According to DFT-PBEsol, substitutional Sr on the La site in rock-salt lanthanum arsenide (1 in 27) (remark: doubtful) has a D(E) averaged from about 0.4 eV below to about 0.4 eV above EF of 0.208 states/eV per atom.
According to PBE+D3(BJ), cubic SrSnO3 in Pm-3m has a bulk modulus B0 of 134 GPa.
According to MACE-MPA-0 (machine-learned potential), the (100) surface of PtNi6 in C2/m (5.0 Å film) has a surface energy of 2.48 J/m².
At the PET-OMat-S (machine-learned potential) level, In4Al4AsN7 in P3m1 shows a vt (polycrystal) of 3.236 km s⁻¹ and a θD from the mean sound velocity of 440.7 K.
According to DFT-PBE, hcp iron (10-11) in P6_3/mmc (7.5 Å film) (remark: doubtful) has a surface energy of 3.30 J/m². Measurements on Fe (δ, Im-3m) find a mean surface energy of 2.22 J/m² (high temperature, printed temperature unit doubtful).
According to HSE06@PBE, rock-salt magnesium selenide (001) (16.3 Å film) has a calculated E_gap of 2.78 eV. In the lab, bulk MgSe (zinc blende, F-43m) shows a band gap of 4.05 eV (300 K).
At the DFT-PBEsol level, β-ruthenium tetraphosphide (001) in P-1 (18.6 Å film) shows an E_vac − E_VBM of 5.10 eV.
At the vdW-DF-cx level, CuGaI3Br in Cm shows a formation enthalpy of -0.73 eV per atom.